Simulation summary

We ran r2SCAN meta-GGA on monoclinic Sn7Ga4Ba3 (C2/m) and found that its plasma frequency is 3.69 eV, its rms Fermi velocity is 6.71 ×10⁵ m/s, its resistivity times mean free path is 26.9 ×10⁻¹⁶ Ω m², its lowest plasma frequency is 1.95 eV, its highest plasma frequency is 4.53 eV and its resistivity times mean free path along best axis is 19.5 ×10⁻¹⁶ Ω m². When NaSrSmCl6 (P-31c) is calculated with r²SCAN+rVV10, the distance to the next valence band is 0.01 eV. We ran r2SCAN meta-GGA on tetragonal VLaON (P4/nmm) and found that its resistivity times mean free path along worst axis is 222 ×10⁻¹⁶ Ω m². When Mn5B6 (Cmmm) is calculated with r2SCAN meta-GGA, the states at the Fermi level per eV per atom of its element (Mn 3d) is 0.50 and the states at the Fermi level per eV per atom of its element (B 2p) is 0.097. We ran r2SCAN meta-GGA on cubic Al17Zn12 (I-43m) and found that its energy of formation is 0.06 eV/atom. When monoclinic Ga3InBa3 (C2/m) is calculated with r2SCAN meta-GGA, the plasma frequency is 1.52 eV, the rms Fermi velocity is 2.25 ×10⁵ m/s, the resistivity times mean free path is 52.9 ×10⁻¹⁶ Ω m², the lowest plasma frequency is 1.42 eV, the highest plasma frequency is 1.58 eV and the resistivity times mean free path along best axis is 48.7 ×10⁻¹⁶ Ω m². When monoclinic Cs6H2BrF3 (C2/m) is calculated with r²SCAN+rVV10, the quadrupole coupling size (Br) is 8.01 MHz and the highest NQR line (Br) is 4.29 MHz. When CsCuHgF6 (Imma) is calculated with r2SCAN meta-GGA, the energy of formation is -2.03 eV/atom. When tetragonal ZnNi4Y2P3 (P-4m2) is calculated with r2SCAN meta-GGA (remark: metallic, and in good metals electrons carry most of the heat), the bulk over shear modulus is 2.19, the longitudinal sound speed is 6.09 km/s, the transverse sound speed is 3.25 km/s, the mean sound speed is 3.63 km/s, the Debye temperature is 445 K and the minimum lattice thermal conductivity is 1.2 W/(m K). When LiNbIrIn (F-43m) is calculated with r2SCAN meta-GGA, the elastic constant (C11) is 234 GPa, the elastic constant (C12) is 134 GPa and the elastic constant (C44) is 101 GPa. We ran r²SCAN with spin–orbit coupling on TiNi4Pt3 (I4/mmm) and found that its orbital moments (spins along c, Ti) is -0.004 μB, its orbital moments (spins along c, Ni) is 0.005 μB, its orbital moments (spins along a, Ti) is -0.001 μB and its orbital moments (spins along a, Ni) is -0.004 μB. We ran r²SCAN+rVV10 shifted to the HSE06 gap on Ba2CuNpS5 (Cmc21) and found that its calculated onset above band gap is 0.18 eV, its onset of direct absorption at 10 per μm is 0.91 eV, its direct absorption at 589 nm is 8.2 per μm and its efficiency of an ideal solar cell 0.5 μm thick by direct absorption is 17.3 %.